Calculated properties

DFT (r2SCAN) predicts that the (0001) surface of Ba3Ca4H12BrCl (P-6) has a surface energy of 0.48 J/m2.

DFT (r2SCAN) predicts that the (100) surface of LuHfF7 (P21/c) has a surface energy of 0.31 J/m2.

DFT (r2SCAN) predicts that the (41-50) V3Re3OsGe surface (No. 166) has a surface energy of 3.13 J/m2.

DFT (r2SCAN) gives the (111) surface of α-PbO2-type SnO2 (Pbcn) a surface energy of 1.52 J/m2.

r²SCAN+rVV10 predicts that the (0001) V6WSe10S4 surface (No. 146) has a surface energy of 0.19 J/m2.

DFT (r2SCAN) predicts that the (10-2) Re2O7 surface (No. 11) has a surface energy of 0.10 J/m2.

DFT (r2SCAN) gives the (001) surface of LaC6N9 (Cmcm) a surface energy of 0.10 J/m2.

DFT (r2SCAN) gives the (011) MnNb35N18 surface (No. 1) a surface energy of 2.49 J/m2.

DFT (r2SCAN) gives the (130) Li2ZnF4 surface (No. 65) (remark: perhaps lowered by a distortion) a surface energy of 0.31 J/m2.

DFT (r2SCAN) predicts that the (110) NbMnCo surface (No. 74) has a surface energy of 2.55 J/m2.

DFT (r2SCAN) gives the (110) Gd2Mg3Si3O12 surface (No. 142) a surface energy of 2.07 J/m2.

DFT (r2SCAN) gives the (111) YInS3 surface (No. 62) (remark: perhaps lowered by a distortion) a surface energy of 0.65 J/m2.

DFT (r2SCAN) predicts that the (310) AuGa15As15I surface (No. 8) has a surface energy of 0.54 J/m2.

r²SCAN+rVV10 predicts that the (012) Cs2MgTiO4 surface (No. 29) has a surface energy of 0.68 J/m2.

DFT (r2SCAN) gives the (201) surface of Nb6O (P42/mnm) a surface energy of 2.30 J/m2.

DFT (r2SCAN) predicts that the (0001) PrPtSb surface (No. 186) has a surface energy of 1.19 J/m2.

DFT (r2SCAN) gives the (100) Si9O4N7 surface (No. 4) (remark: may be polar) a surface energy of 2.45 J/m2.

DFT (r2SCAN) predicts that the (110) CaGa4 surface (No. 139) has a surface energy of 0.67 J/m2.

DFT (r2SCAN) gives the (01-12) Th2CuAl2Si3 surface (No. 156) a surface energy of 1.17 J/m2.

DFT (r2SCAN) gives the (111) surface of BeZnP4 (P41) (remark: may be polar) a surface energy of 0.95 J/m2.

DFT (r2SCAN) gives the (10-10) surface of Sr3LuScO6 (R-3c) a surface energy of 1.25 J/m2.

DFT (r2SCAN) predicts that the (010) ZrSi2-type LuGe2 surface has a surface energy of 1.40 J/m2.

r²SCAN+rVV10 gives the (001) surface of CdIn2GeP4 (I-42m) (remark: may be polar) a surface energy of 0.98 J/m2.

DFT (r2SCAN) predicts that the (100) half-Heusler ZrCoBi surface (no spin) has a surface energy of 1.71 J/m2.